r²SCAN predicts that a Na-on-Eu substitution in EuHBr (P4/nmm) (25% Na) has a net spin moment of the cell of 20 μB and a largest spin moment on one atom of 6.567 μB.

SevenNet-l3i5 (machine-learned potential) gives LaSc₂Ni (P4/mmm) a volume of 23 Å³ per atom.

LDA predicts that a P-on-O substitution (3-fold site) in Mg₂BiAsO₆ (Cmcm) (8.33% P) (remark: doubtful: the k-mesh, or the interpolation on it, may be too coarse) has a theoretical widest gap near the Fermi level of 1.278 eV and a theoretical gap between filled and empty levels of 0.000 eV.

PBEsol predicts that a Cr-on-Fe substitution in Fe₂AlGe (Fm3̄m) (1 in 16) has a lattice constant a of 5.673 Å, a mean distance from the doped site to its 8 nearest neighbours of 2.514 Å and a change in volume per atom of 0.975 %.